According to r2SCAN with hybrid band edges, a MgTiO₃/4H-SiC stack (remark: a learned potential made the glass; this method failed a lab check: barrier for electrons) has an electron tunneling barrier of -0.497 eV.

According to r2SCAN+rVV10 with HSE06 band edges, a monoclinic Ni₃Sn₄(100)/tetragonal SrWO₄(001) Schottky contact (remark: this method failed a lab check: a barrier's change between two metals on one substrate) has a barrier height ΦBn of 1.38 eV and a barrier height ΦBp of 4.57 eV.

According to r2SCAN+rVV10 with HSE06 band edges, a fcc Cu(110)/orthorhombic V₂MoO₈(010) Schottky contact (remark: this method failed a lab check: a barrier's change between two metals on one substrate) has a barrier height ΦBn of -0.102 eV and a barrier height ΦBp of 2.05 eV.

According to r2SCAN+rVV10 with HSE06 band edges, Fm-3m Cu(110) on F-43m CdSe(110) (remark: this method failed a lab check: a barrier's change between two metals on one substrate) has a barrier height ΦBn of -0.182 eV and a barrier height ΦBp of 1.57 eV. Measurements on Cu on CdSe find a Schottky barrier for electrons of 0.33 eV (300 K).

At the r2SCAN with hybrid band edges level, an Al₀.₉Ho₀.₁O₁.₂₉N₀.₁₄/GaN stack (remark: a learned potential made the glass; this method failed a lab check: barrier for electrons; 4f levels left out) shows an electron tunneling barrier of 2.44 eV.

According to r2SCAN+rVV10 with HSE06 band edges, an AlB2-type YSi₂(10-10)/tetragonal AlGaAs₂(001) [zincblende (100)] Schottky contact (remark: this method failed a lab check: a barrier's change between two metals on one substrate) has a barrier height ΦBn of 1.44 eV and a barrier height ΦBp of 0.310 eV.

At the r2SCAN+rVV10 with HSE06 band edges level, a cubic VN(100)/cubic ScN(100) Schottky contact (remark: this method failed a lab check: a barrier's change between two metals on one substrate) shows a barrier height ΦBn of 0.0162 eV and a barrier height ΦBp of 0.907 eV.

According to r2SCAN+rVV10 with HSE06 band edges, a cubic LaRh₂(110)/antiperovskite Sr₃BiN(110) Schottky contact (remark: this method failed a lab check: a barrier's change between two metals on one substrate) has a barrier height ΦBn of 0.321 eV.

According to r2SCAN+rVV10 with HSE06 band edges, a fcc Rh(110)/tetragonal Ga₂AsP(100) [zincblende (110)] Schottky contact (remark: this method failed a lab check: a barrier's change between two metals on one substrate) has a barrier height ΦBn of 0.958 eV and a barrier height ΦBp of 0.802 eV.

At the r2SCAN+rVV10 with HSE06 band edges level, a rhombohedral Bi(01-12)/X₁-La₂SiO₅(100) Schottky contact (remark: this method failed a lab check: a barrier's change between two metals on one substrate) shows a barrier height ΦBn of 3.17 eV and a barrier height ΦBp of 3.07 eV.

According to r2SCAN+rVV10 with HSE06 band edges, P63/mmc Zr2InN(10-10) on Pm-3m Ca3SnO(110) (remark: this method failed a lab check: a barrier's change between two metals on one substrate) has a barrier height ΦBn of 0.556 eV and a barrier height ΦBp of -0.315 eV.

According to r2SCAN+rVV10 with HSE06 band edges, P63/mmc Ti2AlC(0001) on P42/nmc HfO2(001) (remark: this method failed a lab check: a barrier's change between two metals on one substrate) has a barrier height ΦBn of 1.20 eV and a barrier height ΦBp of 5.10 eV.

At the r2SCAN+rVV10 with HSE06 band edges level, a hexagonal Mg(0001)/cubic Rb₂Se(111) Schottky contact (remark: this method failed a lab check: a barrier's change between two metals on one substrate) shows a barrier height ΦBn of 1.37 eV and a barrier height ΦBp of 1.26 eV.

At the r2SCAN+rVV10 with HSE06 band edges level, a fcc Al(111)/rhombohedral RbSmO₂(0001) Schottky contact (remark: this method failed a lab check: a barrier's change between two metals on one substrate; 4f levels left out) shows a barrier height ΦBn of 4.19 eV and a barrier height ΦBp of 0.693 eV.

At the r2SCAN+rVV10 with HSE06 band edges level, a tetragonal YB₄(100)/orthorhombic RuGa₂(001) Schottky contact (remark: this method failed a lab check: a barrier's change between two metals on one substrate) shows a barrier height ΦBn of 0.806 eV and a barrier height ΦBp of -0.216 eV.

At the r2SCAN+rVV10 with HSE06 band edges level, Ag(111) on LaOCl(001) shows a barrier height ΦBn of 1.63 eV.

At the r2SCAN+rVV10 with HSE06 band edges level, a fcc Au(110)/orthorhombic La₄O₄Se₃(110) Schottky contact (remark: this method failed a lab check: a barrier's change between two metals on one substrate) shows a barrier height ΦBn of 1.24 eV and a barrier height ΦBp of 0.987 eV.

At the r2SCAN+rVV10 with HSE06 band edges level, a marcasite-type NiSb₂(010)/SiC(110) [F-43m] Schottky contact (remark: this method failed a lab check: a barrier's change between two metals on one substrate) shows a barrier height ΦBn of 0.780 eV and a barrier height ΦBp of 1.44 eV.

At the r2SCAN+rVV10 with HSE06 band edges level, Fm-3m Au(110) on P-421m BaSe3(100), fit 3 (remark: this method failed a lab check: a barrier's change between two metals on one substrate) shows a barrier height ΦBn of 0.499 eV and a barrier height ΦBp of 1.36 eV.

At the r2SCAN+rVV10 with HSE06 band edges level, a cubic HoTe(100)/cubic CdSe(100) Schottky contact (remark: this method failed a lab check: a barrier's change between two metals on one substrate; 4f levels left out) shows a barrier height ΦBn of -0.541 eV and a barrier height ΦBp of 1.93 eV.

According to r2SCAN+rVV10 with HSE06 band edges, Pt(111) on LaGaO3(010) (orthorhombic perovskite structure) has a barrier height ΦBn of 3.26 eV.

According to r2SCAN+rVV10 with HSE06 band edges, a fcc Al(111)/monoclinic Ba₂Bi₂O₅(100) Schottky contact (remark: this method failed a lab check: a barrier's change between two metals on one substrate) has a barrier height ΦBn of 0.447 eV and a barrier height ΦBp of 2.28 eV.

According to r2SCAN+rVV10 with HSE06 band edges, a cubic NiAl(110)/ferroelectric orthorhombic ZrO₂(110) Schottky contact (remark: this method failed a lab check: a barrier's change between two metals on one substrate) has a barrier height ΦBn of 1.81 eV and a barrier height ΦBp of 3.69 eV.

According to r2SCAN+rVV10 with HSE06 band edges, Pm-3m RuAl(100) on Pnma Sb2Se3(100) (remark: this method failed a lab check: a barrier's change between two metals on one substrate) has a barrier height ΦBn of 0.363 eV and a barrier height ΦBp of 0.978 eV.